DFT results

We ran MACE-MPA-0+D3(BJ) (machine-learned potential) on a nanosheet of CaOCl (C2/m, #12) (2-layer-thick film) and found that its cleavage energy E<sub>cl</sub> is 0.23 J/m².